Calculated properties

Formula  Theory  Remark  Result
CoH(PF3)4* → Co(PF3)4* + H* on Co/Si-terminated CoSi(100)  rev-vdW-DF2  this method missed its lab check; no saddle was found on the path  barrier along the proposed path, relative to the adsorbed reactant 0.28 eV; highest energy on the proposed pathway, relative to the vapour-phase reactant -0.44 eV
dissociation of adsorbed MoOBr2 into MoOBr* and Br* on Si-terminated t-MoSi2(112) (tetragonal)  optB88-vdW//rev-vdW-DF2  the same calculation in rev-vdW-DF2 missed its lab check; no saddle, as the path falls straight to the products; the top lies below the separated reactants or products  barrier along the proposed path, relative to the adsorbed reactant -0.09 eV